crystal; system; theory; remark; strongest-binding-site segregation energy, relative to the most stable site in bulk Cu (negative if bound) [eV]
Cl solute at the fcc Cu Σ7 (321)[-111] STGB; 1.05 solute atoms/nm²; r²SCAN; this method missed its lab check; -1.03